Computed values

compound  space group  method  mean Cu–neighbor distance (12 nearest neighbors) [Å]  mean Ni–neighbor distance (12 nearest neighbors) [Å]
Ag2CuNiAu4Sn4  C2/m  DFT (PBE)  2.882  2.876